First-principles data

[PBEsol] trigonal BaTiP2S8 (P-3), biaxially strained by +4.5% in the (0001) plane, cell otherwise fixed: calculated direct gap Eg,dir = 0.964 eV
[PBEsol] tetragonal HgTaPd (P4/nmm), using the HgHfPd cell parameters (remark: without LO-TO splitting): highest phonon wavenumber at q = 0 (without LO–TO splitting) = 161 cm^-1
[LDA] rhombohedral Ti2V3Mn (R-3m): mean atomic volume = 13.4 Å³/atom
[HSE06] LaSc2NS2 (P-3m1): bulk modulus B0 = 118 GPa